Computed values

With PET-OMAD-S (machine-learned potential), we obtain for a S atom occupying a Se lattice site (next to 3 Ca and 3 La) in Ca2LaSe3 (P-3m1, trigonal) (1 in every 12 substituted) a substitutional energy of -0.33 eV.
With PBEsol+D3, we obtain for Ba2Bi3SbO8 (Cm, monoclinic) a reciprocal of the direction-averaged inverse hole effective mass of 1.257 mₑ.
Calculations on a neutral Pd vacancy (site 1 of 3) in Y2Pd4ZnSi3 (P-4m2, tetragonal) (30-atom simulation cell, with respect to the elemental phases) with PET-OMat-S (machine-learned potential) yield a ΔEf of 2.15 eV.
With SG4, we obtain for a Cu atom occupying a Sn lattice site in Ti2Sn (P6_3/mmc, hexagonal) (1 in every 12 substituted) a density of states within about 0.4 eV of the Fermi energy of 1.037 states/eV per atom.
With r2SCAN meta-GGA, we obtain for Mg4CdBeS3Te3 (Cm, monoclinic) an onset of the high-absorption region (α ≥ 10/μm) of 3.856 eV, a spectral reflectance at 589 nm of 17.82 %, a real part of the complex refractive index at 589 nm of 2.461, an extinction coefficient at 589 nm of 0.000, a real part of the complex refractive index at 193 nm of 2.209 and an extinction coefficient at 193 nm of 2.049.
With MACE-MPA-0 (machine-learned potential), we obtain for a P atom occupying a N lattice site in Zr6N (C2/m, monoclinic) (1 in every 4 substituted) a substitutional energy of 2.15 eV.
With PET-OMAD-S (machine-learned potential), we obtain for a Li atom occupying an Ag lattice site in Ag2SeO4 (silver(I) selenate) (Fddd, orthorhombic) (1 in every 8 substituted) a substitutional energy of -3.37 eV.
Calculations on Co3Si2 (C2/m, monoclinic) with GGA-PBEsol yield a mean atomic volume of 11.2 Å^3/atom.